When NiCd6 (R-3m) is calculated with SCAN+rVV10, the density of electronic states g(E) within roughly 0.2 eV on either side of the Fermi level is 0.258 states/eV per atom.
We ran DFT (r2SCAN) on BaPbTiNbO6 (I4/mmm) and found that its lattice parameter a is 5.697 Å, its unit-cell edge length c is 16.12 Å, its crystallographic density D_x is 7.382 g/cm³, its mean nearest-neighbour distance is 2.160 Å, its minimum first-shell distance around O is 2.005 Å and its maximum distance from O to its first-shell neighbors is 2.025 Å.
When Be2SnPbAs4 (I-4) (at 4 GPa) is calculated with hybrid DFT (HSE06), the cell volume per atom is 21.4 Å^3/atom.
When Fe9Al2Ge (P-3m1, No. 164) is calculated with PET-OMat-S (machine-learned potential), the bulk elastic modulus is 135 GPa.
We ran PET-MAD-S 1.6 (machine-learned potential) on Y4SiGeS2 (Cmmm, No. 65) and found that its E_form is -1.66 eV/atom.
We ran DFT (PBEsol) on LiNa2F6 (P321, No. 150) and found that its cell volume per atom is 11.4 Å^3/atom.
When MgVSe2 (C2/m) is calculated with DFT (PBEsol), the arithmetic mean of the Voigt and Reuss shear moduli is 42.36 GPa, the modulus of elasticity (Hill average) is 107.3 GPa, the largest normal-mode wavenumber at the simulation cell's Brillouin-zone center is 259.2 cm^-1, the Poisson's ratio ν_H in the Hill approximation is 0.267, the longitudinal sound speed in the polycrystalline material is 5.084 km/s and the transverse elastic wave velocity in the polycrystal is 2.865 km/s.
We ran hybrid DFT (HSE06) on Gd2Pd6In (P-3m1, No. 164) (+0.75% uniaxial strain along [0001]) and found that its cell volume per atom is 19.2 Å^3/atom.
When CdSnO3 (R-3) (R-3 order with 62% unlike pairs) is calculated with DFT (r2SCAN), the cell volume per atom is 13.0 Å^3/atom.
When Rb2MgZn2S4 (C2/m, No. 12) is calculated with TASK, the computed lowest direct bandgap is 4.789 eV.
When PbMnZnF6 (P312) is calculated with hybrid DFT (HSE06), the maximum local spin moment is 4.639 μ_B.
We ran DFT (PBEsol) on Mo2Ru5 (R-3m, No. 166) and found that its c33 is 590.0 GPa, its c44 is 135.9 GPa, its Poisson's ratio ν_H in the Hill approximation is 0.289, its longitudinal sound speed in the polycrystalline material is 6.628 km/s, its transverse elastic wave velocity in the polycrystal is 3.611 km/s and its Debye temperature from elastic constants is 498.2 K.